Computed values

| Formula | Space group | System | experiment | Functional | Calculated minimum direct band gap [eV] |
|---|---|---|---|---|---|
| B1 CdS | - | - | CdS (hexagonal, P63mc): band gap 2.42 eV | HSE06+D3(BJ) | 3.008 |
| Ag2GeO2 | C2/c, #15 | +3% uniaxial strain along [001], other dimensions held | - | PBE | 1.544 |